According to DFT-LDA, the (100) surface of InGa2Sb3 (I-4m2) (6.6 Å film) (remark: doubtful: it includes the strain energy of another functional's geometry) has a surface energy of 0.6 J/m². At the r2SCAN meta-GGA level, the (100) facet of LaCu2Si2 (lanthanum copper silicide) (I4/mmm) (4.1 Å thin film) (remark: doubtful: it includes the strain energy of another functional's geometry) shows a surface energy of 1.5 J/m². According to DFT-LDA, rhombohedral CuLaO3 (11-20) (11.0 Å thin film) (remark: doubtful: it includes the strain energy of another functional's geometry) has a surface energy of 1.3 J/m². At the SevenNet-l3i5 (machine-learned potential) level, the (0001) surface of α-Ga2O3 (R-3c) (9.0 Å film) shows a surface energy of 0.8 J/m². At the DFT-LDA level, AsP (11-20) (R3m) (9.1 Å thin film) (remark: doubtful: it includes the strain energy of another functional's geometry) shows a surface energy of 0.7 J/m². At the DFT (PBEsol) level, ordered CoGe0.5Si0.5 (001) (P21) (9.1 Å thin film) (remark: doubtful: it includes the strain energy of another functional's geometry) shows a surface energy of 2.2 J/m². At the MACE-MPA-0 (machine-learned potential) level, the (101) facet of Bi2O2Se (bismuth oxyselenide) (I4/mmm) (7.5 Å thin film) shows a surface energy of 0.4 J/m². According to MACE-MPA-0 (machine-learned potential), the (11-20) facet of LiCuSn2 intermetallic (P-3m1) (6.4 Å thin film) has a surface energy of 0.6 J/m². According to DFT (PBEsol), the (110) facet of LaPtGe (lanthanum platinum germanide) (I41md) (7.6 Å thin film) (remark: doubtful: it includes the strain energy of another functional's geometry) has a surface energy of 1.1 J/m². According to DFT (PBE), pyrite-type palladium diantimonide (001) (9.7 Å thin film) (remark: doubtful: it includes the strain energy of another functional's geometry) has a surface energy of 0.5 J/m². At the DFT (PBE) level, B2NP (11-20) (R3m) (4.3 Å thin film) (remark: doubtful: it includes the strain energy of another functional's geometry) shows a surface energy of 0.9 J/m². According to PBE+D3(BJ), ordered Mg0.5Zn0.5O (11-20) (R-3m) (7.6 Å thin film) (remark: doubtful: it includes the strain energy of another functional's geometry) has a surface energy of 2.2 J/m².